Simulation summary

Ba2PbSn3O9 [P4/mmm, tetragonal] (uniaxial [100] strain of +2%) was studied in r2SCAN, where its mean electron mass equals 0.23 electron masses.
Within LDA, ordered In0.5Al0.5P [P3m1, trigonal] (uniaxial [1-100] strain of +1%) is found to have a mean electron mass of 0.37 electron masses.
Within PBE, CaNbAsO6 [P312] is found to have a mean electron mass of 0.65 electron masses.
HfSSe [R3m, rhombohedral] (uniaxial strain ∥ [1-100]: +2%, transverse dimensions constant) was studied in PBE, where its mean electron mass equals 0.29 electron masses.
scheelite-type calcium wolframate ((001)-plane biaxial strain: -2%) was studied in PBE, where its mean electron mass equals 3.22 electron masses.
Within PBE+D3(BJ), Li3PS4 [I-42m] is found to have a mean electron mass of 1.15 electron masses.
BeBrCl [Ima2, orthorhombic] (uniaxial [001] strain of -2%) was studied in GLLB-SC, where its mean electron mass equals 0.56 electron masses.
delafossite AgTaN2 ((11-20)-plane biaxial strain: +1%) was studied in PBE, where its mean electron mass equals 0.34 electron masses.